Computed values

Formula, Symmetry, Functional, Remark, Result
AgSnP, R3m, PET-OMat-S+D3(BJ) (machine-learned potential), -, bulk modulus B0 46 GPa
BeMg4S5, I-4m2, DFT-PBEsol, -, volume per atom 20.7 A^3/atom
tetragonal BaZn3Al, I4mm, DFT-PBEsol, -, bulk modulus B0 52 GPa
TiCo5, Cmmm, DFT-PBEsol, without LO-TO splitting, highest optical phonon frequency at Γ 290 cm⁻¹